Simulation summary

Compound, Symmetry, Functional, "Volume in a learned potential, at its own relaxed structure [Å³ per atom]", "Formation energy in a learned potential, at its own relaxed structures [eV per atom]", "Energy above rivals in a learned potential, at its own relaxed structures [meV per atom]"
tetragonal La₃Sc₄Al₅, "P4/mmm, no. 123", "the learned potential PET-MAD, at its own relaxed structure and not DFT's", 23.20, -0.372, 48
tetragonal CaGaP, "P4/nmm, no. 129", "the learned potential PET-MAD, at its own relaxed structure and not DFT's", 23.40, -0.807, 157
orthorhombic LiMgSn, "Cmcm, no. 63", "the learned potential PET-MAD, at its own relaxed structure and not DFT's", 21.78, -0.265, 91
tetragonal Li₄BaPd₂, "P4/mmm, no. 123", "the learned potential PET-MAD, at its own relaxed structure and not DFT's", 23.03, -0.212, 131